Computed values

PBEsol+DMFT gives Ga substituting for Mn (11-fold site) in Mn2Ge (P63/mmc) (1 in 24) a maximum PM-phase persistent d-shell moment of 3.247 μ_B and a max. d-shell μ<sub>inst</sub> of 3.467 μ_B.

HSE06 predicts that CdSbO<sub>3</sub> (R3, #146) has a computed largest spacing between adjacent energy levels near the Fermi level of 2.197 eV and a computed occupied-unoccupied gap of 2.197 eV.

GGA-PBEsol gives the (010) face of Fe<sub>2</sub>CoNi<sub>3</sub> (Cmmm, #65) (15.7 Å film) a WF of 4.80 eV.

HSE06 gives the (100) face of ordered Hg<sub>0.5</sub>Zn<sub>0.5</sub>Te (Pna2<sub>1</sub>, #33) (3.8 Å film) a computed minimum vertical band gap of 2.188 eV.